| formula | symmetry | system | theory | remark | result |
|---|---|---|---|---|---|
| amorphous Si:H at 10 at.% H concentration (cell composition H12Si108) | - | reaction Si-Si + HBr → Si-Br + H-Si of one molecule with one Si-Si bond, representative site, Si–Si bond 2.29 Å, attacked Si bound to 1 H and 3 Si, leaving Si bound to 4 Si at 103°, 113° and 123° to the bond | r²SCAN+rVV10 | this method missed its lab check on reaction energies; a learned potential made the glass; other bonds change too; some cells of the glass have a lower form; the attacked bond doesn't fully break | ΔG of reaction at 25 °C, 1 bar per gas 1.31 eV; ΔG of reaction at 400 °C, 1 bar per gas 1.88 eV; ΔG of reaction at 900 °C, 1 bar per gas 2.60 eV |
| quartz (O2Si) | P3221 | sulfur at the oxygen position adjacent to tin at the silicon position, net spin moment: 0 μB for charge 0, 1 μB for charge -1 | hybrid DFT (HSE06) | - | mass-weighted displacement ΔQ between charge states 0 and -1 6.37 amu^½ Å; largest single-atom relaxation between charge states 0 and -1 0.77 Å |
| transfer of one hydrogen atom from Si2H6* to the surface, leaving SiH3SiH2*, on NiSi(111) (Ni/Si-terminated, 8.6 preadsorbed CO/nm²) | - | 1.16 nm² of surface per periodic cell | harmonic transition-state theory on rev-vdW-DF2 | this method missed its lab check on clean surfaces' barriers; the surface itself rearranges; the layer rearranges into a higher form than its reference, and a lower one may exist | log₁₀ of the forward rate constant kf (s⁻¹) at 200 °C -0.3; log₁₀ of the forward rate constant kf (s⁻¹) at 300 °C 1.8; log₁₀ of the forward rate constant kf (s⁻¹) at 400 °C 3.2; log₁₀(k_−1/s⁻¹), reverse step, per site with θ = 1 for each reacting adsorbate, T = 300 °C 4.3; log10 of the reactive sticking coefficient at 300 °C, neglecting site blocking by the layer -11.1 |
| reaction MoH2Cp2(g) + 2 SiHCl3(g) + 3 H2(g) → MoSi2(s) + CpH(g) + 3/2 C2H4(g) + C2H2(g) + 6 HCl(g) | - | - | CCSD(T) with measured sublimation enthalpies and rev-vdW-DF2's formation energy of the solid | - | reaction enthalpy at 298 K 4.52 eV |
| SiH3Cl* → SiH3* + Cl* on Co/Si-terminated CoSi(100) with 3.2 Me-amd per nm² | - | 1.56 nm² cell, Me-amd: N,N'-dimethylacetamidinate | rev-vdW-DF2 | not checked against measurements; the surface itself rearranges; the layer rearranges into a higher form than its reference, and a lower one may exist; it may split as it lands; the layer rearranges into a lower form than its reference; the layer has a lower arrangement that the search missed | surface reaction energy ΔE, each adsorbate in its own cell -0.86 eV |
| GaN | - | sulfur at the nitrogen position adjacent to a gallium monovacancy, C3v-symmetric defect, net charge +1 | DFT (r2SCAN) | the ground state's spin is unsure | ⟨d(S–Ga)⟩ over 3 Ga neighbors of the defect S 2.293 Å; total spin magnetic moment 3 Bohr magnetons |
| amorphous InGaZnO4 of low density (5.24 g/cm³) | - | O atom (neighbours Ga at 1.83 Å (which has 4 O), Zn at 1.92 Å (3 O), Zn at 2.04 Å (4 O)), defect-free, quenched sample 6, 1 eV broadening, energy scale calibrated to ZnO's measured peak | LAK with a full core hole on r²SCAN geometries | such values missed their lab check; a learned potential made the glass | O K-edge absorption threshold (taken at a cross-section of 0.25 Mb) 531.85 eV; absorption-weighted mean photon energy ⟨E⟩ at the O K edge from 528 to 548 eV 538.65 eV; location of the 1st of 2 maxima in the O K-edge absorption cross-section 533.7 eV; O K-edge NEXAFS peak energy (2nd peak out of 2) 542.3 eV |
| amorphous indium gallium oxide with an atomic In:Ga ratio of 1:2 | - | O atom (of a hydroxyl; neighbours Ga at 1.96 Å (which has 5 O), In at 2.23 Å (6 O); H at 0.971 Å; 0.97 Å from the defect) at interstitial H (charge +1; as a hydroxyl; nearest metals Ga at 2.5 Å, Ga at 2.7 Å, Ga at 2.7 Å, In at 2.7 Å and Ga at 3.3 Å) | r²SCAN with a full core hole | such values missed their lab check; a learned potential made the glass | E_onset(with defect) − E_onset(without defect) for the same atom's O K-edge absorption 1.40 eV; O K-edge XAS centroid shift vs. the same atom in the defect-free structure 0.58 eV |
| RuSi | Pm-3m | beryllium diffusing by the vacancy mechanism, on the Si sublattice, in a pair with one Si vacancy | DFT (r2SCAN) | not checked against measurements; activation energies built on it missed their lab check | barrier to long-range 3D migration 2.08 eV; highest saddle-point energy for solute jumps, relative to the most stable solute–vacancy pair 1.34 eV |
| uncovered (110) face of tungsten | - | surface W atom (bonded to H and 10 W; level with the adsorbate-free surface's top heavy atom; one of 2 alike) beside the adsorbed product of the step H2O → OH* + H* (H2O dissociates at a bond to H), at a coverage of 0.88/nm² | PBEsol ΔSCF on r²SCAN+rVV10 geometries | its lab check passed, but had no case like this; the product may have lower forms | W 4f7/2 core-level binding energy (CLBE, Fermi-level reference, aligned to one measured peak) 31.19 eV; W 4f7/2 chemical shift referenced to the substrate's own W 4f7/2 line -0.21 eV |
| amorphous oxide with a metal composition of In:Ga:Zn = 10:1:1 | - | Ga atom (neighbours O at 1.87, 1.91 and 1.93 Å; H at 1.55 Å; nearest metal In at 3.04 Å; 1.55 Å from the defect) at an O vacancy holding one H (charge -1; as H on metal; the missing O was bonded to 2 In and 1 Ga; nearest metals In at 1.6 Å, In at 2.1 Å, Ga at 2.4 Å, Zn at 3.6 Å and In at 3.9 Å) | r²SCAN ΔSCF | not checked against measurements; a learned potential made the glass; it may ionize in a larger cell; metals trap two of the electrons, and in HSE06 such forms are almost never as stable as charge +1; without the cell's charged background, about 0.2 eV higher per unit of positive charge | ΔBE(Ga 2p) relative to the Ga mean in the defect-free film 0.30 eV |
| HfO4Zr | Pc | nitrogen at the oxygen position adjacent to nitrogen at the oxygen position, polar orthorhombic phase, Hf and Zr in alternate (001) planes, charge +1, spin 1/2, on the O site with 1 Hf and 2 Zr at a mean 2.11 Å and the O site with 1 Hf and 2 Zr at a mean 2.11 Å, about C1 symmetry, nucleus: O with 2 Hf at 2.13 to 2.25 Å and 2 Zr at 2.13 to 2.26 Å, 3.13 Å from the atom with the most spin | DD-PBE0 on HSE06 geometries | - | ¹⁷O A_iso -4.11 MHz; uniaxial hyperfine constant b of the oxygen-17 nucleus (A∥ = a + 2b) -1.65 MHz; electric quadrupole interaction constant eQV_zz/h of O-17 -0.87 MHz; atomic spin population (Voronoi partitioning) 0.007 electrons |
| amorphous ZrO2 on an amorphous SiO2 substrate | - | Zr atom (bonded to 6 O at 1.94 to 2.32 Å; 3.5 Å from the defect's centre; 1.3 Å into the amorphous ZrO2 from the interface) at interstitial H (charge +1; 4.6 Å into the amorphous ZrO2 from the interface) in a stack | PBEsol ΔSCF on HSE06 geometries | atoms' shifts narrowly missed their lab check; one small model of the interface | XPS binding-energy shift of Zr 3d from the same atom's defect-free value 0.21 eV; initial-state part of the defect-induced Zr 3d BE shift (same atom, with vs. without the defect) 0.22 eV; core-hole screening contribution to the Zr 3d shift with respect to the same atom in the absence of the defect -0.01 eV |
| amorphous indium gallium oxide with an atomic In:Ga ratio of 3:1 | - | random atom, pristine | HSE06 ΔSCF on r²SCAN geometries | not checked against measurements; a learned potential made the glass | mean O 1s binding energy of 64 sites minus that of all O atoms in the defect-free film 0.11 eV; lowest of 64 site-resolved oxygen 1s binding-energy shifts, with the oxygen mean in the defect-free film taken as zero -0.75 eV; ΔBE(O 1s) relative to the O mean in the defect-free film (max of 64 sites) 1.01 eV; O 1s binding energy shift scatter (1σ, 64 sites) 0.38 eV; O 1s core-level binding energy shift relative to the O average in the defect-free film, averaged over the 12 sites bonded to 2 In and 1 Ga 0.16 eV; O 1s core-level binding energy shift relative to the O average in the defect-free film, averaged over the 6 sites bonded to 2 In and 2 Ga 0.33 eV |
| H2O2 adsorbed on H-terminated Si(110), with one H on each top Si atom | - | coverage 0.80 per nm², reacted: split into 2 × OH (on Si), 1 O-O bond opened | rev-vdW-DF2//r²SCAN+rVV10 | not checked against measurements; other products may be lower | reactive adsorption energy from the gas (negative if exothermic) -4.18 eV |
| intermediate II of the aqueous-phase acid hydrolysis of Si–N in SiF3–NHSiH3 (silicon nitride cluster) with H3O⁺ | - | 6 further explicit waters, etchant at 1 mol/L, associative path; at this point: adduct | ωB97M-V/SMD//B3LYP-D4 | - | Wiberg bond order (WBO) of the silicon–nitrogen bond to the leaving group 0.73; IAO charge on the central Si atom 1.96 e; IAO charge on the leaving N -1.18 e; bond order (Wiberg) of the new Si–O linkage 0.65 |
| the reaction Ru(EtCp)2* → Ru(cyclo[C(CHCH3)CHCHCHCH])(EtCp)* + H* on Ru(0001) | - | - | harmonic transition-state theory on optB88-vdW//rev-vdW-DF2 | the same calculation in rev-vdW-DF2 missed its lab check on barriers; an adsorbate's ring lies on the surface, and has nearly left its metal | log₁₀(k_−1/s⁻¹), reverse step, per site with θ = 1 for each reacting adsorbate, T = 300 °C -7.4 |
| aqueous [CeCl2(OH)(H2O)5] complex | - | dodecahedral, doublet | ωB97M-V/SMD//B3LYP-D4 with 12 explicit outer waters | - | combined IAO charge of all outer-sphere H2O molecules -0.04 e |
| single Nb atom on suspended single-layer 1T-SnS2 with one V_S in the top face | - | - | RPBE on r²SCAN+rVV10 geometries | not checked against measurements; may not be converged; a trap on the path costs more to leave; from below, a trap on the path costs more to leave | ΔE‡ for downward passage through the sheet, relative to the landing site on the upper face 0.33 eV; energy barrier for penetration through the sheet from below, measured from the landing site 1.22 eV |
| Ge(110) surface covered with adsorbed chlorine | - | neutral S atom on Ge's site, cell cross-section 1.36 nm² parallel to the surface | r²SCAN+rVV10 | includes the strain of a crowded layer | mean S–host bond length with S in the top atomic layer 2.45 Å; ⟨d(S–host)⟩ for S in atomic layer 3 2.41 Å; mean bond length ⟨d(S–host)⟩ for S at a site in the 6th atomic layer 2.54 Å; mean host–S bond length for substitutional S in the top atomic layer, minus that site's Cl 2.42 Å |
| reaction Al(dmap)(CH3)2* → Al(dmap)(CH3)* + CH3* on Al-terminated θ-CuAl2(001) precovered with 3.3 dmap per nm² | - | 1.83 nm² cell, dmap: 1-dimethylamino-2-propoxide | harmonic transition-state theory on RPBE//rev-vdW-DF2 | the surface itself rearranges; the layer rearranges into a higher form than its reference, and a lower one may exist | log₁₀(k_−1/s⁻¹), reverse step, per site with θ = 1 for each reacting adsorbate, T = 300 °C -11.4; log10 of the reactive sticking coefficient at 300 °C, neglecting site blocking by the layer -42.5 |
| AlN | - | iridium at the aluminum position, defect conc. 1E20/cm3, q = -1, 3 unpaired e⁻, excl. free-carrier scattering | PBEsol (partly with r²SCAN force constants) + T-matrix and Boltzmann transport | the same calculation in r2SCAN missed its lab check on dopants that give free carriers; the defect's scattering is probably a little low; leaves out scattering by the defect's spin or reorientation | mean phonon scattering rate at 2 THz due solely to defect-induced IFC changes 0.76 ns⁻¹; mean phonon scattering rate at 3 THz due solely to defect-induced IFC changes 7.4 ns⁻¹; mean phonon scattering rate at 4 THz due solely to defect-induced IFC changes 240 ns⁻¹; mean phonon scattering rate at 6 THz due solely to defect-induced IFC changes 100 ns⁻¹; mean phonon scattering rate at 8 THz due solely to defect-induced IFC changes 120 ns⁻¹; mean phonon scattering rate at 12 THz due solely to defect-induced IFC changes 100 ns⁻¹ |
| Si2Ta | P6222 | iron diffusing by the vacancy mechanism, on the Ta sublattice, in a pair with one Ta vacancy | PBEsol on r²SCAN geometries | - | Fe magnetic moment in the lowest-energy configuration 0 Bohr magnetons |
| elementary step *N2H4 → 2 *NH2 on Rh(211) in the presence of 2.8 preadsorbed CH2CHCH2 species per nm² | - | 1.07 nm² of surface per periodic cell | harmonic transition-state theory on r²SCAN+rVV10//rev-vdW-DF2 | the same calculation in rev-vdW-DF2 missed its lab check on clean surfaces' barriers; the slab's lower magnetic state isn't used | log₁₀ of the forward rate constant kf (s⁻¹) at 200 °C 7.8; log₁₀ of the forward rate constant kf (s⁻¹) at 300 °C 8.7; log₁₀ of the forward rate constant kf (s⁻¹) at 400 °C 9.4; log₁₀(k_−1/s⁻¹), reverse step, per site with θ = 1 for each reacting adsorbate, T = 300 °C -7.5 |
| interstitial H in amorphous In-Si oxide (In:Si = 14:1) | - | mean over 7 sites with 2 In around the site, Fermi level at the conduction band minimum, against ½H2 | hybrid DFT (HSE06) | a learned potential made the glass; not checked against measurements | defect formation energy ΔEf(q = -1) with q = -1 limited to hydride geometries 1.54 eV |
| isolated Au(ads) at step B (triangular microfacet) of Pd(111) | - | - | DFT-PBEsol | the program warned about an electronic state | energy change for attachment to the step from the lower terrace, relative to the terrace site -0.732 eV |
| individual N atom on the (100) surface of Ni | - | - | RPBE | not checked against measurements | energy of adsorption from the free atom (negative for stable adsorption) -5.639 eV |
| a free-standing (001) film of 6 cation layers cut from polar orthorhombic (Pca21) ZrO2 | - | polar axis c, 1×2 cell, with 2 × (OH⁻ added on the positive face and H⁺ added on the negative face) per 53 Å² cell | r²SCAN+rVV10 | not checked against measurements; rough, as the bare film leaves this phase | energy of reaction of the pristine film with H2O, per charge pair formed on its faces (negative if exothermic) -1.313 eV |
| Hf0.5Zr0.5O2 + 6.25 at.% Lu (cation basis), orthorhombic Pbca, antipolar, with 1.56% of O sites empty to balance the dopant charge | - | on a (111) polar-phase template at 0% epitaxial strain, in its own energetically favored orientation, one Hf15Zr15Lu2O63 quasirandom configuration | DFT-PBEsol | not checked against measurements | theoretical VBM–CBM gap (counting any defect levels) 3.52 eV |
| amorphous indium zinc oxide with an atomic In:Zn ratio of 2:1 | - | O atom (bonded to 4 In at 2.09 to 2.35 Å) (the higher in coupling of 2 such), quenched sample no. 7, free of defects | HSE06 on r²SCAN geometries | such values missed their lab check; a learned potential made the glass | electric quadrupole coupling constant C_Q of the O-17 nucleus 2.43 MHz |
| SiO2 on 4H-SiC(1-100) | - | interstitial C (charge -1; spin moment 1 μB; 0.9 Å into the 4H-SiC from the interface; nearest its centre are C at 0.0 Å, C at 1.5 Å and C at 1.6 Å) in a stack | PBEsol on HSE06 geometries | atoms' shifts narrowly missed their lab check; one small model of the interface; includes a wider rearrangement of the stack; atoms move off their sites | defect-induced ΔEB(C 1s) (initial state, one atom 3.1 Å from the defect center, lower of 2 distinct values there) -0.65 eV; defect-induced C 1s core-level binding energy shift (initial-state approximation, single atom at 3.1 Å from the defect centre, higher-valued of 2 groups there) -0.38 eV |
| excess Tl atom dissolved in fluorosilicate glass (SiOF) at 7% F | - | Fermi level in the centre of the gap | r²SCAN+rVV10 on r²SCAN geometries | not checked against measurements; the glass is a bond-switching model | ground-state charge state 1 e |